Calculated properties

When wurtzite-structure AlN with 16.7% of its cation sites occupied by Y ((0001) film, +2% biaxial strain, one Al40Y8N48 SQS, single-domain) is calculated with PBEsol (remark: not checked against measurements), the C11 is 278 GPa, the C12 is 117 GPa, the C13 is 111 GPa, the C33 is 231 GPa and the C44 is 99 GPa.

We ran r2SCAN on a Zn atom (bonded to 4 O at 1.90 to 1.99 Å) in amorphous In-Ga-Zn oxide (In:Ga:Zn = 1:3:6) (defect-free, quenched sample 4) (remark: such values missed their lab check; a learned potential made the glass) and found that its C_Q (e²qQ/h) of ⁶⁷Zn is -13.7 MHz and its EFG asymmetry parameter η is 0.70.

We ran ωB97X-D3(BJ) on gaseous MoCp(allyl)(CO)2 (name: (allyl)dicarbonyl(cyclopentadienyl)molybdenum) and found that its min. Mo-C distance (centre to ligand) is 1.948 Å, its max. central atom-ligand distance d(Mo-C) is 2.382 Å, its θ(C–Mo–C) is 81 degrees, its C–Mo–Cp(centroid) angle is 121 degrees, its C-Mo-allyl angle is 98 degrees and its Cp-Mo-allyl angle is 128 degrees.

When Sn_Al at the 180° (11-20) domain wall in wurtzite AlN (armchair inversion domain wall, charge state q = +1, areal defect density 1/(107 Å²), flat-wall motion) is calculated with PBEsol on r2SCAN+rVV10 geometries (remark: not checked against measurements; uncorrected for its images' field, which can attract the wall), the activation energy for the domain wall to step through the defect (easier direction) is 1.766 eV, the activation energy of the single wall step that crosses the defect, taken in the harder direction is 1.766 eV, the overall activation energy for the domain wall to cross the defect, easier direction is 1.989 eV and the ΔE_barrier for the DW to pass the defect, overall, harder direction is 1.989 eV.

We ran RPBE//rev-vdW-DF2 on the H-transfer step from adsorbed CH3CH to the Ru(10-11) surface, CH3CH* → CH3C* + H* and found that its E_a from the adsorbed reactant is 0.07 eV.

We ran r2SCAN on amorphous InGaZnO4 with one O atom replaced by Cl (O site originally coordinated by two Ga at 1.83 and 1.85 Å and one Zn at 1.96 Å) (remark: a learned potential made the glass; not checked against measurements; one site in one model; in a larger cell the conduction band may take its electrons; the ion has left its site, so it's more like an interstitial near a neutral vacancy) and found that its (+1/−1) CTL below the CBM is -0.90 eV.

When an As DB (backed by 2 Ga) near the Al2O3/GaAs(001) interface (As-terminated GaAs) (0.7 Å into the GaAs from interface 1, the upper As-terminated (001) face of GaAs against Al2O3, total charge +1, reaction: As-H + H on an anion → bare As + H2) is calculated with HSE06 (remark: one path at one site in one model; the bonds that change differ from those named; not checked against measurements), the E_initial w.r.t. isolated dangling bond (q = 0) + H2(g) + hole at the GaAs VB edge is 0.95 eV, the transition-state energy relative to an isolated neutral dangling bond, gas-phase H2 and a hole at the valence-band maximum of GaAs is 1.16 eV and the final-state energy relative to the isolated neutral dangling bond, gas-phase H2 and a hole at the GaAs VBM is -0.92 eV.

When the aqueous cleavage of the Si-Si bond of Si(BH3⁻)(SiH3)(OH)-SiH3 (a cluster model of silicon with boron) by HF2⁻ (microsolvated by 3 additional H2O, c(etchant) = 1 mol/L, direct path without an adduct) is calculated with LC-ωPBE-D3(BJ)/SMD//B3LYP-D4 (remark: this method missed its lab check; continuum solvation is poor at so high a charge), the Δ‡G at 25 °C (greatest increase from the reactants or any preceding local minimum) is 108.9 kJ/mol and the per-bond log10 TST rate (rate in s⁻¹) for 1 M etchant at T = 25 °C is -6.3.

When the reaction CHNH* → CH* + NH* on Co/Si-terminated CoSi2(110) is calculated with rev-vdW-DF2 (remark: not checked against measurements), the energy change of the surface reaction, each species adsorbed on its own is -0.55 eV.

When one H2O molecule in hydrogenated amorphous SiCN with 21 atomic percent hydrogen (simulated as Si46N32C26H28) is calculated with transition-state theory on r2SCAN+rVV10 (remark: not checked against measurements; the glass is a bond-switching model; may hold only below about 10^1 Pa; for the intact gas, which may also react with the glass; may be too low, as a cell with no path isn't counted; uncertain by an order of magnitude or more; a real film may be far more permeable; in some cells a lower path may be missing), the log₁₀[P/(mol m⁻¹ s⁻¹ Pa⁻¹)] for the dilute gas at 25 °C, 4-cell median is -32.9.

We ran RPBE//r2SCAN+rVV10 on the reaction N-H* + SiH2Cl2 → N-SiH2Cl* + HCl (first ligand exchange) on β-Si3N4(0001) substrate with reactive-site densities of 6.0 NH2/nm² and 6.0 NH/nm² (periodic surface cell, 1.50 nm²) (remark: r2SCAN+rVV10 missed its lab check on barriers; the saddle may be that of another motion) and found that its activation energy with respect to the adsorbed reactant is 0.39 eV, its apparent activation energy (TS relative to the separated reactants) is 0.86 eV, its reverse reaction barrier relative to the adsorbed product state is 0.38 eV and its overall energy barrier including desorption (largest rise from any state to a later one) is 0.86 eV.

We ran HSE06 on B on Ga's site in zinc-blende GaAs [F-43m] (in its lowest form at each charge) and found that its relaxation volume ΔV_rel of the 0 charge state is -22.7 Å^3, its dE_f/dε for biaxial strain in the (001) plane, tension positive, q = 0 is 117 meV/% and its ∂E_form/∂ε for [110] uniaxial loading with free lateral relaxation, tensile strain positive, charge 0 is 58 meV/%.